Calculations on Cu2Te3Ti (space group C2/m) with r2SCAN with HSE06 band edges yield a p-type pinning level above the valence band edge of -0.63 eV and an n-type pinning energy below the conduction band minimum of -0.02 eV.
Calculations on F4SrZn (space group I4_1/a) with r2SCAN with HSE06 band edges (remark: only lower bounds) yield a p-type pinning level above the valence band edge of 0.31 eV and an n-type pinning energy below the conduction band minimum of 1.63 eV.
With r2SCAN with HSE06 band edges, we obtain for scheelite-type MoO4Sr (space group I4_1/a) (remark: only lower bounds) a p-type pinning level above the valence band edge of 1.09 eV and an n-type pinning energy below the conduction band minimum of -0.36 eV.
Calculations on wolframite-type InO4V (space group P2/c) with r2SCAN with HSE06 band edges yield a p-type pinning level above the valence band edge of 1.70 eV and an n-type pinning energy below the conduction band minimum of -0.15 eV.
With r2SCAN with HSE06 band edges, we obtain for GaInN2 (space group Pmc2_1) a p-type pinning level above the valence band edge of 0.03 eV and an n-type pinning energy below the conduction band minimum of -2.01 eV.
Calculations on GeO (space group Pca2_1) with r2SCAN+rVV10 with HSE06 band edges yield a p-type pinning level above the valence band edge of -0.66 eV and an n-type pinning energy below the conduction band minimum of 1.00 eV.
Calculations on Cd2Mg2SeTe3 (space group C2) with r2SCAN+rVV10 with HSE06 band edges yield a p-type pinning level above the valence band edge of 0.17 eV and an n-type pinning energy below the conduction band minimum of -0.14 eV.
With r2SCAN with HSE06 band edges, we obtain for stannite Cu2GeHgS4 a p-type pinning level above the valence band edge of 0.18 eV and an n-type pinning energy below the conduction band minimum of 0.24 eV.
Calculations on HgCdTeSe (space group R3m) with r2SCAN+rVV10 with HSE06 band edges yield a p-type pinning level above the valence band edge of -0.40 eV and an n-type pinning energy below the conduction band minimum of -0.44 eV.
Calculations on CaO10S3 (space group P2_1/c) with r2SCAN with HSE06 band edges (remark: only lower bounds) yield a p-type pinning level above the valence band edge of 0.38 eV.
With r2SCAN with HSE06 band edges, we obtain for AsPRu (space group Pmn2_1) a p-type pinning level above the valence band edge of -0.41 eV and an n-type pinning energy below the conduction band minimum of -0.61 eV.
Calculations on α-As2Mg3 with r2SCAN with HSE06 band edges yield a p-type pinning level above the valence band edge of 0.57 eV and an n-type pinning energy below the conduction band minimum of -0.54 eV.
Calculations on YPS (space group Pnma) with r2SCAN with HSE06 band edges yield a p-type pinning level above the valence band edge of -0.53 eV and an n-type pinning energy below the conduction band minimum of -0.87 eV.
With r2SCAN with HSE06 band edges, we obtain for cristobalite-type BAsO4 (space group I-4) (remark: only lower bounds) a p-type pinning level above the valence band edge of 1.67 eV and an n-type pinning energy below the conduction band minimum of 1.48 eV.
Calculations on AgIn2SbTe2 (space group Cmc2_1) with r2SCAN+rVV10 with HSE06 band edges yield a p-type pinning level above the valence band edge of 0.24 eV and an n-type pinning energy below the conduction band minimum of 0.06 eV.
Calculations on Zn2TeSe (space group Cm) with r2SCAN+rVV10 with HSE06 band edges yield a p-type pinning level above the valence band edge of -0.57 eV and an n-type pinning energy below the conduction band minimum of 0.15 eV.
With r2SCAN with HSE06 band edges, we obtain for BiCr4O14Rb (space group P2_1/c) a p-type pinning level above the valence band edge of 1.44 eV.
With r2SCAN with HSE06 band edges, we obtain for AgZn2GaO4 (space group I-42m) a p-type pinning level above the valence band edge of 1.28 eV and an n-type pinning energy below the conduction band minimum of -0.23 eV.
Calculations on InO6Sr2Ta (space group P2_1/c) with r2SCAN with HSE06 band edges yield a p-type pinning level above the valence band edge of 1.76 eV and an n-type pinning energy below the conduction band minimum of 1.56 eV.
With r2SCAN with HSE06 band edges, we obtain for O4Rb2W (space group C2/m) a p-type pinning level above the valence band edge of 1.49 eV.
Calculations on AgCsHfTe3 (space group P2_1/m) with r2SCAN+rVV10 with HSE06 band edges (remark: only lower bounds) yield a p-type pinning level above the valence band edge of -0.78 eV and an n-type pinning energy below the conduction band minimum of -0.12 eV.
Calculations on Li8Nb2O9 (space group P-1) with r2SCAN with HSE06 band edges yield a p-type pinning level above the valence band edge of 1.19 eV.
With r2SCAN with HSE06 band edges, we obtain for akimotoite (MgSiO3) (space group R-3) a p-type pinning level above the valence band edge of 1.34 eV and an n-type pinning energy below the conduction band minimum of 2.68 eV.
Calculations on CuNb3O8 (space group P21/c) with r2SCAN with HSE06 band edges (remark: only lower bounds) yield a p-type pinning level above the valence band edge of 0.02 eV and an n-type pinning energy below the conduction band minimum of 1.19 eV.
With r2SCAN with HSE06 band edges, we obtain for AgLaOTe (space group P4/nmm) a p-type pinning level above the valence band edge of -0.72 eV and an n-type pinning energy below the conduction band minimum of 1.58 eV.
With r2SCAN+rVV10 with HSE06 band edges, we obtain for GePdS2Se (space group C2/m) a p-type pinning level above the valence band edge of 0.16 eV and an n-type pinning energy below the conduction band minimum of -0.20 eV.
Calculations on CaSnSr (space group Pnma) with r2SCAN with HSE06 band edges yield a p-type pinning level above the valence band edge of -0.60 eV and an n-type pinning energy below the conduction band minimum of -0.77 eV.
With r2SCAN with HSE06 band edges, we obtain for LaCuOSe (space group P4/nmm) (remark: only lower bounds) a p-type pinning level above the valence band edge of -0.90 eV and an n-type pinning energy below the conduction band minimum of 1.99 eV.
Calculations on BaNiO2 (space group Cmcm) with r2SCAN with HSE06 band edges (remark: only lower bounds) yield a p-type pinning level above the valence band edge of -2.09 eV and an n-type pinning energy below the conduction band minimum of 0.75 eV.
With r2SCAN+rVV10 with HSE06 band edges, we obtain for Ag2GeTeS2 (space group Imm2) a p-type pinning level above the valence band edge of -0.32 eV and an n-type pinning energy below the conduction band minimum of -0.01 eV.